{"compound": "VWMo2Si8", "space_group": "Pmmm", "method": "r2SCAN meta-GGA", "calculated band gap [eV]": 0.00}
{"compound": "Au4NaCs3", "space_group": "Pm-3m", "method": "DFT (PBEsol)", "calculated band gap [eV]": 0.58}
{"compound": "B2PSb", "space_group": "R3m", "method": "HSE06 hybrid DFT", "calculated band gap [eV]": 0.90}
{"compound": "TaInTlKSe4", "space_group": "I222", "method": "DFT (PBEsol)", "calculated band gap [eV]": 1.63}